crystal & space group & case & functional & phonon-limited basal-plane resistivity at 300 K [micro-ohm cm] & ρ$_{ph}$(300 K) along c [micro-ohm cm] & electron-phonon coupling strength λ & electron mean free path at 300 K [nm] \\
\hline
ZrHfCN & P3m1, no. 156 & at the lattice parameters of HfNbCN & PBEsol & 25.35 & 12.99 & 0.432 & 7.774 \\